crystal  method  remark  result
H in W containing 12 ppm of vacancies at 500 °C and −1 GPa  Ours   (LDA)  positive pressure is hydrostatic tension  E_mig 0.153 eV; trap binding energy 1.25 eV; log10 of the apparent Sieverts constant in mol m⁻³ Pa^(−1/2) -1.22; decimal logarithm of the permeability coefficient Φ in mol s⁻¹ m⁻¹ Pa^(−½) -12.96
H in Cu doped with 100 ppm Ti at T = 260 °C  VASP (PBEsol)  -  E_mig 0.410 eV; trap binding energy 0.100 eV; decimal logarithm of the apparent diffusion coefficient in square metres per second -10.16
H in Cu doped with 200 ppm Y at T = 300 °C  PBE  -  E_mig 0.355 eV; trap binding energy 0.215 eV
H in Rh doped with 100 ppm Ir at T = 150 °C  Ours   (LDA)  -  E_mig 0.557 eV; trap binding energy -0.00795 eV; decimal logarithm of the apparent diffusion coefficient in square metres per second -12.96; decimal logarithm of the permeability coefficient Φ in mol s⁻¹ m⁻¹ Pa^(−½) -12.83